amorphous InGaZnO4 (cooled at 270 K/ps), Ga atom (neighbours O at 1.84, 1.85, 1.85 and 1.89 Å; nearest metal Ga at 3.06 Å; 4.18 Å from the defect) at an O vacancy (charge +1; the missing O was bonded to 1 In, 1 Ga and 2 Zn; nearest metals Ga at 1.8 Å, Zn at 2.1 Å, In at 2.3 Å, Zn at 2.7 Å and Ga at 3.5 Å) | HSE06 on r2SCAN geometries (remark: not checked against measurements; a learned potential made the glass; it may ionize in a larger cell; this method's Ga and In couplings were 30 to 70% too small in two measured radicals; the isotropic part lacks core polarization; this form is never the stable one in HSE06) | isotropic ⁶⁹Ga hyperfine coupling: 77.1 MHz | principal ⁶⁹Ga hyperfine value (smallest in size): 72.8 MHz | principal ⁶⁹Ga hyperfine value (middle in size): 73.1 MHz | principal ⁶⁹Ga hyperfine value (largest in size): 85.3 MHz
amorphous Ga2O3, Ga atom (neighbours O at 1.81, 1.87, 1.97 and 2.17 Å; nearest metal Ga at 2.98 Å; 1.86 Å from the defect) at an O vacancy (charge +1; the missing O was bonded to 3 Ga; nearest metals Ga at 1.7 Å, Ga at 1.9 Å, Ga at 2.5 Å, Ga at 3.0 Å and Ga at 3.5 Å) | HSE06 on r2SCAN geometries (remark: not checked against measurements; a learned potential made the glass; this method's Ga and In couplings were 30 to 70% too small in two measured radicals; the isotropic part lacks core polarization; this form is never the stable one in HSE06) | isotropic ⁶⁹Ga hyperfine coupling: 627 MHz | principal ⁶⁹Ga hyperfine value (smallest in size): 582 MHz | principal ⁶⁹Ga hyperfine value (middle in size): 586 MHz | principal ⁶⁹Ga hyperfine value (largest in size): 713 MHz